crystal & space group & system & functional & remark & result \\
\hline
PtSnO$_4$ (platinum tin oxide) & Pmn2$_1$, orthorhombic & - & DFT (r2SCAN) & - & average volume per atom 11.4 Å³/atom \\
Ba-Cd-Zn compound BaCd$_2$Zn$_4$ & I4/mmm, tetragonal & - & r²SCAN, for the best-conducting or the mean polarisation & above a zero of ε1 at 1.59 eV that is too damped to count & E$_{pl}$ of the lowest plasmon mode (best-conducting or average polarization) 9.73 eV \\
Al$_2$VS$_4$ (aluminum vanadium sulfide) & P$\bar{3}$m1, trigonal & temperature: 300 & r²SCAN+rVV10 & without scattering by spins & κ$_L$ along the highest-κ direction at 300 K (r2SCAN, BTE) 32.25 W m-1 K-1; isotopically pure average lattice thermal conductivity at 300 K (r2SCAN, BTE) 22.50 W m-1 K-1; κ$_{ph}$,a (300 K, r2SCAN BTE) 32.25 W m-1 K-1; lattice thermal conductivity along the b axis at 300 K (BTE, r2SCAN) 32.25 W m-1 K-1; r2SCAN BTE lattice thermal conductivity along c at 300 K 2.39 W m-1 K-1 \\
cubic Laves phase LuCo2 & Fd-3m & no spin & DFT (r2SCAN) & - & shear modulus 61.7 GPa; E 164 GPa \\
Hf$_4$GeSe$_9$ & R$\bar{3}$m, rhombohedral & - & r²SCAN+rVV10, without spin-orbit coupling, averaged at 300 K, over all directions & - & average hole effective mass 1.15 m_e \\
RbBa$_3$Ca$_{12}$Nb$_{16}$O$_{48}$ & Pm, monoclinic & - & DFT (r2SCAN) & - & reflectance difference between polarizations at 633 nm 27 points; CIELAB a* − b* 41 \\
Pt$_3$SeS$_2$ & P4$_2$/mmc, tetragonal & temperature: 300, mass of: Pt, mass: 106.4 & Boltzmann equation in r²SCAN, with Pt's mass set to 106.4 & - & relative coherence contribution to the lattice thermal conductivity at 300 K (BTE, r2SCAN, one element's mass changed) 0.31 %; Γ$_{4ph}$/Γ$_{total}$ of heat-carrying phonons at 300 K (r2SCAN, BTE, mass of one element changed) 6.4 %; mean free path above which phonons carry half of the heat at 300 K (Boltzmann transport equation, r²SCAN, altered mass for one element) 147.7 nm; κ$_{ph}$,a (300 K, r2SCAN BTE, modified mass for one atomic species) 53.21 W m-1 K-1; κ$_L$ along b at 300 K (r2SCAN, phonon BTE, modified mass for one element) 53.21 W m-1 K-1; c-axis lattice thermal conductivity at 300 K from the Boltzmann transport equation in r2SCAN with the atomic mass of one element altered 32.94 W m-1 K-1 \\
Ti$_2$Al$_4$C$_5$ (titanium aluminum carbide) & R$\bar{3}$m, rhombohedral & - & DFT (r2SCAN) & - & average volume per atom 10.9 Å³/atom \\
SnP (tin monophosphide) & Pnnm, orthorhombic & - & HISS & - & calculated HISS band gap 0.00 eV \\
KBeP (potassium beryllium phosphide) & Pnma, orthorhombic & temperature: 300 & Boltzmann equation in PET-MAD, on a structure that the potential relaxed and DFT didn't & - & isotropic average of the lattice thermal conductivity κ$_l$ at 300 K from MLP-based BTE calculations 4.15 W m-1 K-1; κ$_L$ along the highest-κ$_L$ direction (BTE, MLIP, 300 K) 9.98 W m-1 K-1; Boltzmann-transport lattice thermal conductivity κ$_l$ along the poorest-conducting direction at 300 K from a machine-learned force field 1.21 W m-1 K-1; κ$_L$,max/κ$_L$,min at 300 K (MLIP, BTE) 8.22; Tr(κ$_L$)/3 of the isotope-pure crystal at 300 K from the phonon Boltzmann equation with an ML interatomic potential 4.16 W m-1 K-1; average phonon broadening relative to mode frequency at 300 K from the BTE with a machine-learning force field 2.10 % \\
Li$_2$BaY$_2$Sc$_2$Te$_6$ & R$\bar{3}$m, rhombohedral & - & r²SCAN, for the best-conducting or the mean polarisation & above a zero of ε1 at 1.71 eV that is too damped to count & E$_{pl}$ of the lowest plasmon mode (best-conducting or average polarization) 14.38 eV \\
HfTaZnGa$_4$Ge & Pmm2, orthorhombic & - & DFT (r2SCAN) & - & average volume per atom 16.1 Å³/atom \\